With transition-state theory on optB88-vdW//r2SCAN+rVV10, we obtain for the reaction Ru(tmm)(CO)3 → Ru(tmm)(CO)2* + CO* (Ru(tmm)(CO)3 = tricarbonyl(trimethylenemethane)ruthenium) at a full inhibitor layer of bis(dimethylamino)dimethylsilane (bound by SiMe2(NMe2)2 → SiC6H17N2* + ½ H2; 1.9 per nm²), less one molecule per cell, on bare Ru(0001) (1.57 nm² cell, gas at 10 Pa) (remark: not checked against measurements; from a constrained structure, not a true saddle; the product can fall back, so it assumes a further step that takes 1 s; with estimated vibrations) a common logarithm of the net per-site reaction rate in s⁻¹ at 150 °C, competition from other reactions ignored of 3.0, a common logarithm of the net per-site reaction rate in s⁻¹ at 250 °C, competition from other reactions ignored of 2.4 and a common logarithm of the net per-site reaction rate in s⁻¹ at 350 °C, competition from other reactions ignored of 2.1.

With r2SCAN on r2SCAN+rVV10 geometries, we obtain for a surface O atom (bonded to Zn, and to Mo of the adsorbate; 0.6 Å above the adsorbate-free surface's top heavy atom) beside the adsorbed product of the step O-H* + MoO2Cl2 → O-MoO2Cl* + HCl on hydroxylated (0001) surface of wurtzite ZnO with 5.6 bridging OH groups per nm² (coverage 0.92 per nm²) (remark: the slab has an unscreened polarization field; the product may have lower forms) a ground-state QTAIM charge of O of -1.02 e and a Bader charge of O with the core hole (hole charge included) of -0.67 e.

Calculations on the etch step (*O)(*Si)(*SiCl)SiCl + Cl2(g) → (*O)(*Si)SiCl2 + *SiCl2 (Cl2 breaking the Si-Si dimer bond; O inserted in one of its back bonds) on dimerized Si(100)-(2×1) with one terminal Si-Cl bond per dimer atom (1.18 nm² cell) with RPBE//r2SCAN+rVV10 (remark: r2SCAN+rVV10 missed its lab check on barriers; a lower path may exist; the molecule's second half may instead land elsewhere or escape) yield a backward activation energy E_a,b of 1.96 eV.

With HSE06 on r2SCAN geometries, we obtain for an O atom (bonded to 3 In and 1 Ga; to 2 In and 1 Ga without the defect; 3.15 Å from the defect) at interstitial H (charge -1; as H on metal; nearest metals Zn at 1.8 Å, In at 1.8 Å, In at 2.6 Å, In at 3.2 Å and Ga at 3.3 Å) in amorphous InGaZnO4 (remark: such values missed their lab check; a learned potential made the glass; usually not the lowest form at this charge; includes a lasting rearrangement of the glass) a nuclear quadrupole coupling constant C_Q of ¹⁷O of 2.82 MHz.

Calculations on a surface Al atom (bonded to 3 O, and to Cl of the adsorbate; 0.3 Å above the adsorbate-free surface's top heavy atom) beside intact adsorbed BCl3 on bare alpha-Al₂O₃ (0001) (coverage 0.73 per nm²) with HSE06 ΔSCF on r2SCAN+rVV10 geometries (remark: its lab check passed, but had no case like this; its calibration, in a metal, may not carry over; at best metastable, as a reacted form is lower; a bond of the surface opens) yield a binding energy E_b of the aluminum 2p3/2 level with respect to the vacuum level of the surface without adsorbates (calibrated to one measured line) of 78.92 eV.

Calculations on F-bearing a-HfO₂ + 0.8 HF(ads)/nm² in a rearranged geometry (1.20 nm² cell) with rev-vdW-DF2//r2SCAN+rVV10 (remark: one patch of a glass that a learned potential made) yield a ΔE_vac vs. the unmodified surface (referenced to the potential deep in the slab) of -0.23 eV.

Calculations on SiMe3F adsorbed on amorphous SiO2 with 4.1 OH per nm² (coverage 0.69 per nm², intact) with r2SCAN+rVV10 (remark: one small patch, and a learned potential made the glass; the surface is metastable, as it has a lower form) yield a closest H···F hydrogen-bonding contact, surface O-H as donor of 1.92 Å and a largest Si-F bond length change upon adsorption of 0.036 Å.

Calculations on an ordered monolayer of the phosphonic acid C12H27O3P (R-PO(OH)2 → RPO3* + H2, R = dodecyl) on unmodified molybdenum (110) (4.77 molecules per nm², 1 per cell) with optB88-vdW on rev-vdW-DF2 geometries (remark: not checked against measurements; noisy by about 0.05 eV) yield a surface work function prior to functionalisation of 4.85 eV.